Calculated properties

According to DLPNO-CCSD(T)/CBS//B3LYP-D4 plus ωB97M-V/SMD solvation with no outer waters and a literature proton hydration energy, the loss of H⁺ from the neutral complex [Ta(C₃H₂O₄)(OH)₃(H₂O)] to give [TaO(C₃H₂O₄)(OH)₂(H₂O)]⁻ in water (ligand, in any protonation state: malonate) (remark: the same calculation in ωB97M-V/SMD missed its lab check; the method's mean absolute error on like measurements is 4.4 log units) has an ionisation constant pKa at 25 °C of -0.2. At the harmonic transition-state theory on RPBE//rev-vdW-DF2 level, the O-transfer step from adsorbed RuO₃ to the Ru(10-15) surface, RuO₃* → RuO₂* + O* (remark: the barrier may be too low, as DFT didn't follow the whole path) shows a log10 of the forward rate constant in s⁻¹ at 200 °C of 11.4, a log10 of the forward rate constant in s⁻¹ at 300 °C of 11.6, a log10 of the forward rate constant in s⁻¹ at 400 °C of 11.8, a log10 of the reverse rate constant in s⁻¹ at 300 °C, per site at unit coverages of 2.3 and a log10 of the reaction probability per gas-surface collision at 300 °C of 0.0. At the DD-r2SCAN level, Nb on Si's site in beta-Si3N4 [P63/m] (net spin 0 μB at charge -3 and 1 μB at charge -4, in a metastable form at charge -3) (remark: one charge is never the lowest (negative U); an unsure charge correction; such values missed their lab check) shows a reorganization energy in charge state -3, from the optimized geometry of charge state -4 of 0.79 eV, a S (q = -3, from the q = -4 geometry) of 15, an effective vibrational energy ħΩ of the charge -3 state along the -3/-4 configuration coordinate of 44 meV, a reorganization energy in charge state -4, from the optimized geometry of charge state -3 of 0.78 eV, a S (q = -4, from the q = -3 geometry) of 15 and an effective vibrational energy ħΩ of the charge -4 state along the -3/-4 configuration coordinate of 44 meV. At the hybrid DFT (HSE06) level, hydrogen interstitial near the interface of nitrided SiO₂ on polar 4H-SiC surfaces (1.9 Å inside amorphous SiO₂ from interface 1 between nitrided SiO₂ and the (0001) Si face of 4H-SiC, coordinated by 1 N (q = +1) or 1 Si (q = -1)) (remark: one site in one model; shallow levels aren't counted) shows an equilibrium defect charge at E_F − E_V = 0, referenced to the 4H-SiC valence band of 1 e and a stable defect charge in the n-type limit (E_F = E_CBM) of 4H-SiC of -1 e. At the r2SCAN+rVV10 level, the reaction C5H7O2* + H2O → Hacac + OH* at a full inhibitor layer of acetylacetone (enol) (bound by Hacac + OH* → C5H7O2* + H2O; 3.1 per nm²) on amorphous Ta₂O₅ surface bearing 4.7 OH groups per nm² (lateral cell area: 1.27 nm²) (remark: one patch of a glass that a learned potential made; the slab has a lower form; the top comes before the co-reactant splits) shows a d_TS(H–O) of the bond formed in the reaction of 1.00 Å, a d_TS(O–Ta) of the bond formed in the reaction of 2.03 Å, a d_TS(O–H) of the bond cleaved in the reaction of 1.75 Å and a minimum possible magnitude of the transition state's imaginary frequency of 185 cm^-1. At the optB88-vdW on rev-vdW-DF2 geometries level, an ordered monolayer of the aminosilane C22H49NSi (O-H* + R-SiMe2(NMe2) → O-SiMe2R* + HNMe2, R = octadecyl) on α-quartz SiO₂(0001) surface with a geminal silanol density of 9.7 nm⁻² (2.44 molecules per square nanometre, with 2 in the computational cell) (remark: this kind of calculation missed its lab check; such changes were mostly too negative) shows a surface-dipole contribution to the work function change on coating (vacuum-level step, no band bending) of -0.97 eV. According to hybrid DFT (HSE06), substitutional S at the W site in a freestanding 2H-WS₂ monolayer under a tensile biaxial strain of 2% (remark: a charge is only barely stable) has a thermodynamically stable charge state with the Fermi level at mid-gap of 0.00 e, a highest accessible stable charge state q of 1 e and a lower limit of the stable charge-state range of -1 e. According to r2SCAN ΔSCF, an As_{Zr} center in monoclinic zirconium oxide (charge -1, atom: O with 3 Zr at 2.09 to 2.15 Å and 1 As at 2.64 Å, 2.6 Å from the defect) (remark: such values missed their lab check) has an O 1s binding energy shift with respect to the corresponding site in the pristine bulk of -0.79 eV, an O 1s XPS chemical shift vs. the mean of all oxygen sites in the defect-free crystal of -0.56 eV, an initial-state O 1s binding-energy shift with respect to the corresponding site in the pristine crystal of -0.67 eV and a final-state relaxation contribution to the O 1s BE shift from the perfect-lattice value at the same site of -0.12 eV. According to r2SCAN+rVV10, initially unpassivated, dimerized silicon (100) in the buckled p(2×2) structure, after taking up 5.1 HBr per nm² by adsorption (lateral cell area of 1.18 nm²) (remark: a rebuilt layer, which a real surface needn't reach) has a number of broken back bonds per cell of 2. According to DFT (r2SCAN), an In atom (bonded to 5 O and 1 H; to 5 O without the defect; 2.24 Å from the defect) at interstitial H (charge -1; as H on metal; nearest metals Ga at 1.6 Å, Ga at 2.2 Å, In at 2.2 Å, Ga at 2.8 Å and Zn at 3.0 Å) in amorphous InGaZnO4 (cooled at 270 K/ps) (remark: not checked against measurements; a learned potential made the glass; usually not the lowest form at this charge; without the cell's charged background, about 0.2 eV higher per unit of positive charge; with the core hole its sign may differ) has an initial-state ΔBE(In 1s) vs. the In mean in the defect-free film of 0.06 eV and an initial-state chemical shift of the In 1s XPS binding energy from the same atom's defect-free value of 0.12 eV. At the ωB97X-D3(BJ) (ωB97X-V for some structures) level, the gas-phase ligand exchange Ru(Me-amd)2(CO)2 + Si2H6 → RuH(Me-amd)(CO)2 + CH3NC(CH3)N(CH3)SiH2SiH3 (Me-amd: N,N'-dimethylacetamidinate) shows a reaction entropy ΔS_r (298 K, 1 bar) of 26.8 J/(mol K) and a zero-point energy difference (products minus reactants) of 4.8 kJ/mol. At the ωB97M-V//ωB97X-D3(BJ) level, gaseous GeHF3 (name: trifluorogermane) shows a Ge 4p weight in the excess-electron MO of the relaxed anion of 37 %, a Ge 4s weight in the excess-electron MO of the relaxed anion of 26 %, a F 2p weight in the excess-electron MO of the relaxed anion of 26 %, a H 1s weight in the excess-electron MO of the relaxed anion of 6 %, a weight of the relaxed anion's excess-electron orbital outside the span of the occupied free-atom shells of 4 % and an rms radius of the added electron's orbital at the anion equilibrium geometry of 1.7 Å. At the scalar-relativistic ωB97M-V level, an isolated pair of neutral Si and Os atoms (lowest electronic state found, relative to the separate atoms) (remark: not checked against measurements) shows an E_int at R = 0.25 Å of 9915.1 eV, an E_int at R = 0.3 Å of 6324.6 eV, an E_int at R = 0.35 Å of 4241.2 eV, an E_int at R = 0.4 Å of 2951.6 eV, an E_int at R = 0.45 Å of 2096.1 eV and an E_int at R = 0.5 Å of 1510.9 eV. According to HSE06 on r2SCAN geometries, an O atom (bonded to 2 In and 1 Ga; 3.68 Å from the defect) at an O vacancy (charge 0; the missing O was bonded to 2 In, 1 Ga and 1 Zn; nearest metals Ga at 1.6 Å, In at 1.7 Å, Zn at 2.1 Å, In at 2.5 Å and In at 3.5 Å) in amorphous In-Ga-Zn oxide (In:Ga:Zn = 2:3:1) (remark: such values missed their lab check; a learned potential made the glass) has a ¹⁷O C_Q of 5.99 MHz. According to DFT (r2SCAN), amorphous indium gallium zinc oxide (In:Ga:Zn = 4:2:3 in atomic ratio) with interstitial hydrogen (remark: a learned potential made the glass; not checked against measurements; the RPA puts such levels lower in energy) has an intersite standard deviation of the (+1/-1) level position (hydride centres only in the -1 state) of 0.21 eV. According to r2SCAN+rVV10//rev-vdW-DF2, SiHF adsorbed on W(110) (remark: the same calculation in rev-vdW-DF2 missed its lab check) has a formation energy referenced to gas-phase HF, SiH₄ and H₂ of -3.42 eV. At the r2SCAN + T-matrix and Boltzmann transport level, a Co_{Ga} center in GaAs (gallium monoarsenide) (q = -1, 2S = 3, no scattering by free electrons or holes) (remark: this method missed its lab check on dopants that give free carriers; the defect's scattering is probably a little low; leaves out scattering by the defect's spin or reorientation; the change in the bonds probably reaches beyond the atoms calculated) shows a defect concentration for a 10% reduction in lattice thermal conductivity at 300 K of 9e+19 per cm³. At the DFT (r2SCAN) level, the antiphase boundary on (110) in SiC [F-43m] (after sliding sideways from the ideal structure, under 3% compressive strain along the plane's normal, counting the work against that constant stress) (remark: not checked against measurements) shows a planar fault energy of 2409 mJ/m². At the HSE06 + transition-state theory with r2SCAN prefactors level, oxygen vacancy in amorphous In–Ga–Zn–O (In:Ga:Zn = 1:2:1) (N = 171 atoms, sample 2) (remark: a learned potential made the glass; not checked against measurements; corrected for the glass's own relaxation) shows a log10 of the defect diffusion coefficient in cm²/s for charge state +2 at 100 °C of -18.8, a log10 of the defect diffusion coefficient in cm²/s for charge state +2 at 200 °C of -15.3, a log10 of the defect diffusion coefficient in cm²/s for charge state +2 at 300 °C of -13.2 and a log10 of the defect diffusion coefficient in cm²/s for charge state +2 at 400 °C of -11.7. At the DD-RSH-CAM level, a Ruᵢ center in baddeleyite-type hafnium dioxide (remark: a lower state may be missing; this method missed its lab check on levels) shows a zero-phonon line (ZPL) for electron capture at q = +2 of 3.41 eV, a structural relaxation energy after a defect of charge +2 captures an electron of 2.31 eV, a mean phonon energy of the q → q − 1 electron-capture transition with q = +2 of 49 meV, a classical CC-diagram barrier to nonradiative electron trapping by a defect of charge +2 of 0.13 eV, a photoluminescence peak energy for radiative recombination of a conduction-band electron with the defect in charge state +2 of 1.10 eV and an emission linewidth at 300 K for electron capture by the +2 charge state of 0.92 eV. According to B2GP-PLYP-D3(BJ)//ωB97X-D3(BJ), gaseous Ru(NH2)2⁺ (doublet, cation of: diamidoruthenium) has an E_el(quartet) − E_el(doublet) of 0.25 eV. At the transition-state theory on r2SCAN+rVV10 level, the etch step CF4(g) → CF3 (on 1 O and 1 Ti) + F (on 1 Ti) (CF4 breaking its C-F bond) on clean (110) facet of rutile-structured TiO₂ (lateral cell area of 1.15 nm²) (remark: not checked against measurements; sensitive to the slab's thickness) shows a base-10 logarithm of the forward rate per unoccupied site in s⁻¹, from the gas at 1 Torr, 25 °C of -31.2, a base-10 logarithm of the forward rate per unoccupied site in s⁻¹, from the gas at 1 Torr, 250 °C of -16.8, a base-10 logarithm of the forward rate per unoccupied site in s⁻¹, from the gas at 1 Torr, 600 °C of -8.9, a log10 of the rate coefficient in s⁻¹ for crossing the activation barrier from the adsorbed state, 25 °C of -27.5, a log10 of the rate coefficient in s⁻¹ for crossing the activation barrier from the adsorbed state, 250 °C of -10.3 and a log10 of the rate coefficient in s⁻¹ for crossing the activation barrier from the adsorbed state, 600 °C of -1.2. According to HSE06 ΔSCF on r2SCAN geometries, a S_{Si} center in zinc-blende Si₀.₅Ge₀.₅ [F-43m] (an ordered alloy, charge +2, atom: Si with 4 Ge at 2.39 to 2.42 Å, 4.0 Å from the defect) (remark: such values missed their lab check; one k-point can split like atoms by about 0.3 eV; the frozen core may make Si's shifts 10 to 20% too large) has a Si 2p core-level shift (CLS) referenced to the ideal bulk crystal of 0.56 eV. At the DFT (r2SCAN) level, off-center O_Si in Ta₂Si (ditantalum silicide) [I4/mcm] (remark: not checked against measurements) shows a ΔE_f relative to the most stable O site (Ta-rich limit set by E_f = 0 for a native defect) of 0.00 eV, a ΔE_f relative to the most stable O site (Si-rich limit set by E_f = 0 for a native defect) of 3.41 eV and a ΔE_f relative to the most stable O site (midpoint chemical potentials) of 1.29 eV.